As2CaMg2 (No. 164), Al at the Mg position (Al_Mg) by hybrid DFT (HSE06) → transition level above valence band (+1/0) 1.88 eV, transition level below conduction band (+1/0) 0.03 eV